Calculated properties

Formula  Space group  Case  Theory  Remark  Result
monoclinic InGaZnO₄  P2/m  Sb at the Ga position, ordered cations, ground-state configuration in each charge state  DD-r²SCAN  not checked against measurements  relaxation volume (charge 0) 11.9 Å³; slope of the formation energy with tensile biaxial strain in the (001) plane (charge 0) -88 meV/%; slope of the formation energy with tensile strain under uniaxial stress along [100] (charge 0) 40 meV/%
gaseous TiCl4(OH2)  -  name: aquatetrachlorotitanium  ωB97M-V//ωB97X-D3(BJ)  not checked against measurements; far from the other functionals  anion vertical detachment energy 3.64 eV